First-principles data

antimony-doped Hf₀.₅Zr₀.₅O₂, antipolar orthorhombic phase (Pbca), 6.25% of cation sites doped, 1.56% of oxygen sites vacant as compensation, stress-free, one quasi-random Hf15Zr15Sb2O63 cell by r2SCAN+rVV10 (remark: not checked against measurements) -> pseudocubic short-axis length 5.021 angstrom, bpc (apc ≤ bpc ≤ cpc) 5.089 angstrom, pseudocubic long-axis length 5.260 angstrom
baddeleyite-type HfO₂, nitrogen at the oxygen position, charge 0, spin 1/2, on the O site with 3 Hf at a mean 2.08 Å, about C1 symmetry, nucleus: O with 4 Hf at 2.14 to 2.26 Å, 2.95 Å from the atom with the most spin by HSE06 (remark: this charge is never the stable one) -> principal component of A(¹⁷O) with the smallest absolute value -2.70 MHz, ¹⁷O HFC principal value Aii (second largest in magnitude) -2.75 MHz, principal component of A(¹⁷O) with the largest absolute value -10.3 MHz, core contribution to the ¹⁷O Fermi contact term 1.82 MHz
amorphous In-Ga oxide (In:Ga = 1:5), O atom (neighbours Ga at 1.87 Å (which has 5 O), Ga at 1.88 Å (4 O), Ga at 1.96 Å (4 O); 2.87 Å from the defect) at an O vacancy (charge +2; the missing O was bonded to 2 In and 2 Ga; nearest metals Ga at 2.0 Å, In at 2.4 Å, In at 3.0 Å, Ga at 3.1 Å and In at 3.3 Å) by HSE06 on r2SCAN geometries (remark: such values missed their lab check; a learned potential made the glass; includes a lasting rearrangement of the glass) -> nuclear quadrupole coupling constant C_Q of ¹⁷O 6.00 MHz, asymmetry parameter of the nuclear quadrupole interaction 0.64
hexagonal GaN, cadmium at the gallium position, net spin 1 μB at charge 0 and 0 μB at charge -1 by HISS + one-dimensional multiphonon theory with HSE06 coupling (remark: from an extrapolated curve; near or past the s-wave limit, so it only shows fast capture; such values missed their lab check badly, and real capture can be far faster) -> direct MPE hole capture cross section at 300 K (initial charge -1) 8.1e-13 cm²
Cu at the Σ5 (310)[001] symmetric tilt grain boundary in bcc Mo, substituting for Mo, 1.27 solute atoms per nm² by r2SCAN + Landauer transport (remark: this method missed its lab check on pure metals' clean boundaries; may not be converged) -> increase in resistance-area product over the clean boundary 0.134 fΩ m², area-specific resistance 0.802 fΩ m², R̄ 49.6 %, G/A (Landauer) 0.6182 ×10¹⁵ S/m²
RuAl(110) (clean surface), Cl atom (in Cl3MoO; bonded to Mo, and to Al and Ru of the surface) of reacted MoOCl4 (split into Cl3MoO (on Al and Ru) and Cl (on Al and Ru)), coverage 1.00 per nm² by r2SCAN ΔSCF on r2SCAN+rVV10 geometries (remark: not checked against measurements; other products may be lower) -> Cl 2p3/2 binding energy shift relative to Cl bonded to Mo in gas-phase MoOCl₄ (work function of the adsorbate-free surface added) -2.51 eV, Cl 2p3/2 binding-energy shift excluding final-state relaxation, relative to Cl bound to Mo in gaseous MoOCl₄ and aligned to the vacuum level by adding the adsorbate-free work function -0.10 eV, final-state component ΔE_final of the Cl 2p3/2 shift from Cl bonded to Mo in MoOCl₄ gas, after addition of the work function of the surface without adsorbate -2.41 eV
H-covered Si(001)-2×1, reaction SiH3CH3(g) + H* → SiH2CH3* + H2(g) (exchange with a surface group; the two bonds swap partners) at a surface Ge atom next to Ge, 2.36 nm² cell by HSE06-D3(BJ)//r2SCAN+rVV10 with a CCSD(T) cluster correction (remark: not checked against measurements) -> binding energy of the reactant to the surface (negative if bound) -0.31 eV, net energy change from isolated reactants to isolated products -0.33 eV, reaction energy ΔEr before product desorption, referenced to the separated reactants -0.37 eV, gaseous product desorption energy 0.04 eV
monoclinic ZrO2 (space group P21/c), interstitial Zr, charge +3, spin 1/2, about C1 symmetry, nucleus: Zr with 7 O at 2.01 to 2.26 Å, 2.96 Å from the atom with the most spin by PBEsol on HSE06 geometries (remark: hardly checked against measurements for such a metal; much of the isotropic part may be the PAW potential's error; the isotropic part is numerically unsure by about 3 MHz; the orbital term is left out, and may be large; the isotropic part lacks core polarization) -> isotropic component of the ⁹¹Zr hyperfine tensor 4.82 MHz
(110) surface of NiAl with 1.1 terrace F per nm², etch step *Ni + *F → NiF(g) (the Ni is an adatom, and takes F from the terrace), 0.92 nm² cell by rev-vdW-DF2//r2SCAN+rVV10 (remark: not checked against measurements; another form of the site takes a further ligand with no barrier; the open-shell product is less sure) -> Ea,overall (largest rise from any state to a later one, incl. desorption) 4.02 eV
extra Cu atom in organosilicate glass (SiCOH) with one methyl group to three Si, charge +1, mean over cells by r2SCAN (remark: the glass is a bond-switching model) -> Bader atomic charge of Cu at the migration starting point 0.72 e, initial-state total magnetic moment for migration 0 μB, closest-atom distance from Cu at the starting site for migration 1.89 angstrom, initial-state strain energy of the glass matrix for migration 0.59 eV
non-crystalline InGaZnO₄, Zn atom (bonded to 6 O; 3.89 Å from the defect) at interstitial H (charge -1; as H on metal; nearest metals In at 1.8 Å, In at 2.0 Å, Ga at 2.7 Å, Zn at 2.7 Å and Zn at 3.0 Å) by r2SCAN (remark: not checked against measurements; a learned potential made the glass; usually not the lowest form at this charge; includes a lasting rearrangement of the glass; without the cell's charged background, about 0.2 eV higher per unit of positive charge; with the core hole its sign may differ) -> Zn 1s binding energy shift in the initial-state approximation, relative to the Zn mean in the pristine film -0.19 eV, initial-state Zn 1s core-level shift (CLS) from the same atom's binding energy in the pristine structure -0.07 eV
isolated neutral O–Cs diatomic system, lowest electronic state found, relative to the separate atoms by scalar-relativistic MP2 (remark: not checked against measurements) -> pair potential V(r) at r = 1.1 Å 41.96 eV, pair potential V(r) at r = 1.2 Å 24.03 eV, pair potential V(r) at r = 1.3 Å 13.24 eV, pair potential V(r) at r = 1.4 Å 6.794 eV, pair potential V(r) at r = 1.5 Å 2.930 eV, pair potential V(r) at r = 1.6 Å 0.605 eV